Computed values

Q: What does RPBE ΔSCF on r²SCAN+rVV10 geometries give for an Al atom (bonded to H and N, and to 2 Ru of the surface) of intact adsorbed AlH3(NMe3) on bare (110) face of RuAl (1.00 nm⁻² coverage) (remark: not checked against measurements; partly dissociated, with a bond stretched by over 18%)?
A: The core-level Al 2p3/2 binding-energy shift (relative to Al bonded to 3 H and N in gaseous AlH3(NMe3), after adding the adsorbate-free surface's work function) is -1.06 eV.

Q: What does r²SCAN ΔSCF on r²SCAN+rVV10 geometries give for a surface Al atom (bonded to 2 F and 2 O; 1.6 Å below the surface's top heavy atom; one of 7 alike) of fluorinated α-Al2O3(0001), with 5.1 terminal F and 5.1 bridging F per nm² (remark: its lab check passed, but had no case like this)?
A: The core-level Al 2p3/2 binding-energy shift (relative to the substrate's own line) is 0.10 eV, the initial-state part of the Al 2p3/2 shift (relative to the substrate's own line) is -0.68 eV and the final-state (screening) part of the Al 2p3/2 shift (relative to the substrate's own line) is 0.78 eV.

Q: What does r²SCAN ΔSCF on r²SCAN+rVV10 geometries give for an Al atom (in C2H5Al; bonded to C, and to 3 N of the surface) of the adsorbed product of the step N-H* + N-AlEt2* → (N)2AlEt* + C2H6 (earlier: AlEt3 monomer binds at N-H and loses Et as C2H6) on (10-10) surface of AlN with one NH2 group bound to each outermost aluminum atom and one hydrogen atom to each outermost nitrogen atom (1.08 nm⁻² coverage) (remark: its lab check passed, but had no case like this; the product may have lower forms)?
A: The core-level Al 2p3/2 binding-energy shift (relative to the substrate's own line) is 0.03 eV, the initial-state part of the Al 2p3/2 shift (relative to the substrate's own line) is -0.25 eV and the final-state (screening) part of the Al 2p3/2 shift (relative to the substrate's own line) is 0.28 eV.

Q: What does PBEsol ΔSCF on r²SCAN+rVV10 geometries give for an Al atom (bonded to 3 H and N) of gaseous trihydrido(trimethylamine)aluminium (AlH3(NMe3)) (isolated gas-phase molecule) (remark: its lab check passed, but lacked some of these elements)?
A: The core-level Al 2p3/2 binding-energy shift (relative to Al bonded to 3 Cl in gaseous AlCl3) is -3.98 eV.

Q: What does PBEsol ΔSCF on r²SCAN+rVV10 geometries give for a surface Al atom (bonded to 6 Ni and 4 Al, and to O of the adsorbate; 0.1 Å above the adsorbate-free surface's top heavy atom; one of 2 alike) beside reacted CO2 (split into O (on Al and Ni) and CO (on Ni)) on bare (110) face of NiAl (1.08 nm⁻² coverage) (remark: its lab check passed, but had no case like this; other products may be lower)?
A: The core-level Al 2p3/2 binding-energy shift (relative to the substrate's own line) is 0.40 eV.

Q: What does HSE06 ΔSCF on r²SCAN+rVV10 geometries give for an Al atom (in C9H23Al2O2; bonded to 2 O and C, and to O of the surface) of the adsorbed product of the step O-SiMe3* + [AlMe2(OiPr)]2 → O-Al2Me3(OiPr)2* + SiMe4 (earlier: SiMe3(NMe2) binds at O-H and loses NMe2 as HNMe2) on (101)-oriented α-cristobalite SiO2 with a single-silanol surface concentration of 4.9 × 10¹⁴ cm⁻² (0.61 nm⁻² coverage) (remark: not checked against measurements; the product may have lower forms)?
A: The core-level Al 2p3/2 binding-energy shift (relative to Al bonded to 2 O and 2 C in gaseous [AlMe2(OiPr)]2) is 0.69 eV.

Q: What does r²SCAN ΔSCF on r²SCAN+rVV10 geometries give for an Al atom (in C2H6Al; bonded to 2 C, and to 3 Mo of the surface) of the adsorbed product of the step AlMe3 → AlMe2* + Me* on Mo(110) (clean surface) (0.89 nm⁻² coverage) (remark: not checked against measurements; the product may have lower forms)?
A: The core-level Al 2p3/2 binding-energy shift (relative to Al bonded to 3 C in gaseous AlMe3, after adding the adsorbate-free surface's work function) is -2.51 eV, the initial-state part of the Al 2p3/2 shift (relative to Al bonded to 3 C in gaseous AlMe3, after adding the adsorbate-free surface's work function) is 0.93 eV and the final-state (screening) part of the Al 2p3/2 shift (relative to Al bonded to 3 C in gaseous AlMe3, after adding the adsorbate-free surface's work function) is -3.44 eV.

Q: What does RPBE ΔSCF on r²SCAN+rVV10 geometries give for an Al atom (in C3H9AlN; bonded to N, and to 3 Ir of the surface) of reacted AlH3(NMe3) (split into C3H9AlN (on Ir) and 3 × H (on Ir)) on Ir(111) (clean surface) (0.98 nm⁻² coverage) (remark: not checked against measurements; other products may be lower)?
A: The core-level Al 2p3/2 binding-energy shift (relative to Al bonded to 3 H and N in gaseous AlH3(NMe3), after adding the adsorbate-free surface's work function) is 0.52 eV.

Q: What does PBEsol ΔSCF on r²SCAN+rVV10 geometries give for an Al atom (bonded to C and 2 Cl, and to Si of the surface) of intact adsorbed AlMeCl2 on clean Si(100)-p(2×2) with buckled dimers (0.85 nm⁻² coverage) (remark: not checked against measurements; at best metastable, as a reacted form is lower)?
A: The core-level Al 2p3/2 binding-energy shift (relative to Al bonded to C and 2 Cl in gaseous AlMeCl2) is -2.19 eV.